Formula	Symmetry	System	Theory	Remark	Result
RuCo2Ag	P3m1, #156	at 6 GPa	r²SCAN	-	softest optical mode frequency at q = 0 (negative if unstable) 68.62 cm^-1
Mg2ZnN2	I4/mmm, #139	-2.4% (100) biaxial strain	r²SCAN0	-	theoretical direct gap E_g,dir 2.170 eV
BeCd4S5	I-4, #82	-	GGA-PBEsol	-	elastic constant C13 57.99 GPa; elastic constant C33 87.88 GPa; elastic constant C44 32.64 GPa; VRH Poisson's ratio 0.344; longitudinal sound speed in the polycrystalline material 4.589 km s⁻¹; transverse acoustic velocity v_T in polycrystalline form 2.235 km s⁻¹
Ba3TiSe5	I4/mcm, #140	with the lattice vectors of Ba3SiSe5	GGA-PBEsol	without LO-TO splitting	ω_max(Γ) 375 cm^-1
LaAuGa	Imm2, #44	-	vdW-DF-cx	doubtful: it includes the strain energy of another functional's geometry	E_form -0.84 eV per atom
SrAl4	I4/mmm, #139	-	HSE	-	E_form -0.01 eV per atom
Ag3PtCu2Al2	Fmmm, #69	-	r²SCAN	-	theoretical energy gap 0.00 eV
Sr2CN2BrI	Cm, #8	-	GGA-PBEsol	-	volume 24.6 Å³/atom
Al3PAs2	P6_3mc, #186	-	HSE	-	theoretical direct gap E_g,dir 2.667 eV
TaS2	R-3m, #166	-1.6% (0001) biaxial strain	rVV10	-	softest optical mode frequency at q = 0 (negative if unstable) 212.8 cm^-1
InSiS3	P-31m	-0.5% biaxial strain in the (0001) plane	HSE06+D3	-	strain component in the direction normal to (0001) 0.344 %
Ti3Te2Se	R32, #155	-	r²SCAN	-	crystal density 6.640 g/cm³; mean nearest-neighbour distance 2.712 angstrom; a 6.227 angstrom; length of lattice vector c 10.68 angstrom; ⟨d_NN⟩ (Ti site, 6-fold coordination) 2.735 angstrom